Computed values

Rh/Ir(111) under −2% strain; RPBE with the computational hydrogen electrode; overpotential of oxygen reduction: 1.10 V
Pd/Rh/Ir(111) (ε = −2%); RPBE with the computational hydrogen electrode; overpotential of oxygen reduction: 0.509 V
Au/Ag(111) under −1% strain; RPBE with the computational hydrogen electrode; overpotential of oxygen reduction: 0.837 V
Rh/Ru(0001) under −1.5% strain; RPBE with the computational hydrogen electrode; overpotential of oxygen reduction: 1.15 V; overpotential of hydrogen evolution: 0.17 V
Pd3Au/Pd(111) (ε = −2%); RPBE with the computational hydrogen electrode; overpotential of oxygen reduction: 0.540 V; overpotential of hydrogen evolution: 0.24 V
Pt3Rh/Pd(111) (ε = −1%); RPBE with the computational hydrogen electrode; overpotential of oxygen reduction: 0.879 V; overpotential of hydrogen evolution: 0.29 V
Rh(111)-supported Pd layer; RPBE with the computational hydrogen electrode; overpotential of oxygen reduction: 0.617 V
Cu3Rh/Rh(111) at −1% strain; RPBE with the computational hydrogen electrode; overpotential of oxygen reduction: 1.25 V; overpotential of hydrogen evolution: 0.24 V